Calculated properties

| crystal | space group | case | method | remark | ΔE_sub [eV] |
|---|---|---|---|---|---|
| tetragonal CaIrAl4Si2 | P4/mmm | strontium-for-calcium substitution, 1 in 4 | r²SCAN | - | -0.11 |
| rhombohedral Ba2LaRuO6 | R-3 | titanium-for-lanthanum substitution, 1 in 4 | AM05 | not the ground state; doubtful: it includes the strain energy of another functional's geometry | 0.22 |